DFT results

formula & case & functional & remark & result \\
\hline
non-crystalline SiO$_2$ with an areal fluorine density of 4.1 atoms nm⁻² & reaction F* + RuO4 → RuO4F* (bound by one of its O in the place of that F), supercell area 1.45 nm², p$_{gas}$ = 10 Pa & transition-state theory on HSE06-D3(BJ)//r²SCAN+rVV10 & r2SCAN+rVV10 missed its lab check on sticking probabilities; one patch of a glass that a learned potential made; the saddle may be that of another motion; the slab has a lower form; with estimated vibrations & decadic logarithm of the rate coefficient in s⁻¹ for reaction out of the adsorbed state at 250 °C -5.6 \\
bare Ru(0001) & reaction [C7H5O]* + Ru(EtCp)2 → EtCp* + [C7H5O]Ru(EtCp)* (Ru(EtCp)2 = bis(ethylcyclopentadienyl)ruthenium) at a full inhibitor layer of benzaldehyde (bound by benzaldehyde → C7H5O* + ½ H2; 2.5 per nm²), less one molecule per cell,, 1.57 nm² cell, gas at 10 Pa & transition-state theory on optB88-vdW//r²SCAN+rVV10 & not checked against measurements; with estimated vibrations & decadic logarithm of the rate coefficient in s⁻¹ for reaction out of the adsorbed state at 250 °C -13.7 \\
amorphous HfO$_2$ with 6.7 OH per 100 Å² of surface & reaction [CH3O3S]* + HfCl4 → Cl* + [CH3O3S]HfCl3* at a full inhibitor layer of methanesulfonic acid (bound by MeSO3H + OH* → CH3SO3* + H2O; 4.2 per nm²), less one molecule per cell,, supercell area 1.19 nm², p$_{gas}$ = 10 Pa & transition-state theory on rev-vdW-DF2//r²SCAN+rVV10 & not checked against measurements; one patch of a glass that a learned potential made; other bonds change too; the reference layer relaxed to a lower form; with estimated vibrations & decadic logarithm of the rate coefficient in s⁻¹ for reaction out of the adsorbed state at 250 °C 5.5 \\
(0001) surface of β-Si$_3$N$_4$ bearing 6.0 Si-H bonds and 6.0 NH groups per square nanometer & reaction aniline → NHPh* + H* (by N-H scission, opening one of the surface's Si-N bonds), supercell area 1.50 nm², p$_{gas}$ = 10 Pa & transition-state theory on rev-vdW-DF2//r²SCAN+rVV10 & this method missed its lab check on sticking probabilities; with estimated vibrations & decadic logarithm of the rate coefficient in s⁻¹ for reaction out of the adsorbed state at 250 °C -5.9 \\
amorphous Al$_2$O$_3$ with 7.2 OH per 100 Å² of surface & reaction O-H* + MoCl5 → O-MoCl4* + HCl at a full inhibitor layer of phenol (bound by phenol + OH* → C6H5O* + H2O; 3.6 per nm²), supercell area 1.11 nm², p$_{gas}$ = 10 Pa & transition-state theory on rev-vdW-DF2//r²SCAN+rVV10 & not checked against measurements; from a constrained structure, not a true saddle; one patch of a glass that a learned potential made; the slab has a lower form; with estimated vibrations & decadic logarithm of the rate coefficient in s⁻¹ for reaction out of the adsorbed state at 400 °C -6.3 \\
clean W(110) surface & reaction [C6H13S]* + HfCp(NMe2)3 → NMe2* + [C6H13S]Hf(C5H5)(NMe2)2 (HfCp(NMe2)3 = (cyclopentadienyl)tris(dimethylamido)hafnium) at a full inhibitor layer of hexanethiol (bound by HexSH → C6H13S* + ½ H2; 6.1 per nm²), less one molecule per cell,, supercell area 1.48 nm², p$_{gas}$ = 10 Pa & transition-state theory on rev-vdW-DF2//r²SCAN+rVV10 & not checked against measurements; from a constrained structure, not a true saddle; the reference layer relaxed to a lower form; with estimated vibrations & decadic logarithm of the rate coefficient in s⁻¹ for reaction out of the adsorbed state at 250 °C -64.5 \\